Calculated properties

crystal; symmetry; functional; result; measured
CuCaO2Br; Cmcm, No. 63; r2SCAN+rVV10; net spin moment 0.00 Bohr magnetons per atom; -
Li2Se; P4/nmm; HSEsol; ΔH_f -1.33 eV atom⁻¹; Li2Se (Fm-3m): formation enthalpy -420.1 kJ/mol (298 K)